## MnNiP₄ [P2/m, no. 10]
DFT (r2SCAN) results
nearest neighbours (Mn–P): 2.22 Å
nearest neighbours (P–P): 2.22 Å
nearest neighbours (Ni–P): 2.29 Å

## MgIrAl [P-62m]
DFT (r2SCAN) results
nearest neighbours (Ir–Al): 2.47 Å
nearest neighbours (Mg–Ir): 2.73 Å

## MnFe₂Pd₆ [C2/m, no. 12]
DFT (r2SCAN) results
nearest neighbours (Mn–Pd): 2.58 Å
nearest neighbours (Fe–Pd): 2.63 Å

## InVF₃ [Pm-3m, no. 221]
r2SCAN+U results
nearest neighbours (V–F): 2.09 Å
nearest neighbours (In–F): 2.96 Å

## Ba₈CaY₃Cu₁₂O₂₄ [C2/m, no. 12]
r2SCAN+U results
nearest neighbours (Cu–O): 1.79 Å
nearest neighbours (Y–O): 2.38 Å
nearest neighbours (Ca–O): 2.47 Å
nearest neighbours (Ba–O): 2.78 Å

## Ag₆W₃O₈(TeO₃)₄ [C2/c, no. 15]
DFT (r2SCAN) results
nearest neighbours (W–O): 1.76 Å
nearest neighbours (Te–O): 1.85 Å
nearest neighbours (Ag–O): 2.20 Å

## SrAl2Te2Se2 [Cccm]
r2SCAN+rVV10 results
nearest neighbours (Al–Se): 2.40 Å
nearest neighbours (Al–Te): 2.60 Å
nearest neighbours (Sr–Te): 3.36 Å

## Rb₂AlPu₃O₁₂ [C2/m, no. 12]
r2SCAN+U results
nearest neighbours (Al–O): 1.86 Å
nearest neighbours (Pu–O): 1.88 Å
nearest neighbours (Rb–O): 3.19 Å

## Zn₂NiPoO₆ [C2/c, no. 15]
r2SCAN+U results
nearest neighbours (Zn–O): 1.94 Å
nearest neighbours (Po–O): 2.03 Å
nearest neighbours (Ni–O): 2.05 Å

## C8H5F3N2 [P32]
r2SCAN+rVV10 results
nearest neighbours (H–N): 1.03 Å
nearest neighbours (C–H): 1.08 Å
nearest neighbours (C–N): 1.33 Å
nearest neighbours (C–F): 1.34 Å
nearest neighbours (C–C): 1.38 Å

## CaBi₂F₈ [I4/mmm, no. 139]
DFT (r2SCAN) results
nearest neighbours (Bi–F): 2.37 Å
nearest neighbours (Ca–F): 2.37 Å

## GdVF₆ [Fm-3m, no. 225]
r2SCAN+U results
nearest neighbours (V–F): 1.94 Å
nearest neighbours (Gd–F): 2.22 Å

## Sc₈GeAs₃Se₄ [R-3m, no. 166]
DFT (r2SCAN) results
nearest neighbours (Sc–Ge): 2.67 Å
nearest neighbours (Sc–As): 2.69 Å
nearest neighbours (Sc–Se): 2.79 Å

## AgAu₂Zn [Cmmm, no. 65]
DFT (r2SCAN) results
nearest neighbours (Ag–Au): 2.84 Å
nearest neighbours (Au–Zn): 2.84 Å

## Y₄AuS₂ [Cmcm, no. 63]
DFT (r2SCAN) results
nearest neighbours (Y–S): 2.71 Å
nearest neighbours (Y–Au): 2.93 Å

## Li2AuTl [F-43m]
DFT (r2SCAN) results
nearest neighbours (Li–Au): 2.85 Å
nearest neighbours (Li–Tl): 2.85 Å